Calculated properties

Task: estimate the GGA-PBEsol result for CuAu-ordered CuAlSe2.
Answer: minimum optical phonon frequency ω_min at the Γ point (imaginary modes negative) 67.65 1/cm, average κ_L at room temperature 9.017 W m-1 K-1, basal-plane (⊥ c) lattice thermal conductivity at room temperature 9.684 W m-1 K-1, lattice thermal conductivity in the c direction at room temperature 7.684 W m-1 K-1 and lattice thermal conductivity (κ_xx + κ_yy + κ_zz)/3 at room temperature with one isotope per element 9.192 W m-1 K-1

Task: estimate the GGA-PBEsol result for tetragonal Al4NiZn3 in P4/mmm, No. 123.
Answer: minimum optical phonon frequency ω_min at the Γ point (imaginary modes negative) 26.77 1/cm

Task: estimate the r²SCAN+rVV10 result for cubic Au3VSe4 in P-43m, No. 215 (biaxially strained by -0.75% in the (110) plane).
Answer: volume 26.2 Å³/atom

Q: What does GGA-PBEsol give for rhombohedral Ti2PtAl3 in R-3m, No. 166?
A: The minimum optical phonon frequency ω_min at the Γ point (imaginary modes negative) is 91.03 1/cm.

Q: What does GGA-PBEsol give for chalcopyrite CdGeP2 in I-42d, No. 122 (biaxially strained by +1% in the (001) plane, cell otherwise fixed)?
A: The minimum optical phonon frequency ω_min at the Γ point (imaginary modes negative) is 61.88 1/cm.

Task: estimate the r²SCAN result for Y2NiAg in Amm2 (on the lattice of Y2PtAg).
Answer: electronic density of states near the Fermi level (within about 0.2 eV) 0.675 states/eV per atom and average Fermi velocity 4.223 10⁵ m/s

Task: estimate the r²SCAN result for orthorhombic K2Na2Mg3ZnP4 in Fmm2, No. 42.
Answer: average electronic part of the relative permittivity 6.137 and orientationally averaged refractive index in the long-wavelength limit 2.477

Task: estimate the PET-OMAD-S (machine-learned potential) result for tetragonal MgMoPd6 in P4/mmm, No. 123.
Answer: Hill-averaged shear modulus G_H 79.85 GPa, Young's modulus (Voigt–Reuss–Hill average) 208.4 GPa, single-crystal elastic constant C11 259.4 GPa, single-crystal elastic constant C12 138.2 GPa, single-crystal elastic constant C13 142.0 GPa and single-crystal elastic constant C33 238.2 GPa

Q: What does r²SCAN+rVV10 give for coloradoite (HgTe)?
A: The calculated E_g is 0.00 eV.
As measured, HgTe (F-43m) has a band gap of 0.0 eV (zincblende, 298 K, zero-gap, direct).

Q: What does r²SCAN give for hexagonal Nb2RuAl3 in P6_3/mmc, No. 194?
A: The E_form is -0.54 eV atom⁻¹.

Task: estimate the HSE06 result for trigonal MgHg5Se4Te2 in P31m, No. 157.
Answer: calculated E_g 0.33 eV

Q: What does r²SCAN+D3(BJ) give for ScFClI in R3m?
A: The Hill-averaged shear modulus G_H is 14.34 GPa, the Young's modulus (Voigt–Reuss–Hill average) is 37.73 GPa, the single-crystal elastic constant C11 is 101.2 GPa, the single-crystal elastic constant C12 is 59.77 GPa and the single-crystal elastic constant C13 is 8.31 GPa.

Task: estimate the GGA-PBEsol result for monoclinic CaAlSiN3 in P2_1, No. 4.
Answer: bulk modulus K 175 GPa

Q: What does GGA-PBEsol give for orthorhombic V5Si in Cmmm, No. 65?
A: The calculated E_g is 0.00 eV.

Q: What does rSCAN give for AgAuAl2S4 in I-4?
A: The conduction-band effective mass is 0.22 m_e.

Task: estimate the r²SCAN result for hexagonal BaAu in P6_3/mmc, No. 194.
Answer: E_form -0.68 eV atom⁻¹